Calculated properties

According to PBEsol ΔSCF on r²SCAN+rVV10 geometries, a surface Al atom (bonded to H and 3 O; 0.3 Å above the adsorbate-free surface's top heavy atom) beside intact adsorbed trisilylamine on bare α-Al2O3 (0001) substrate (at a coverage of 0.73/nm²) (remark: its lab check passed, but had no case like this; its calibration, in a metal, may not carry over; at best metastable, as a reacted form is lower) has a BE(Al 2p3/2) relative to E_vac of the surface prior to adsorption (single-line experimental calibration) of 78.16 eV.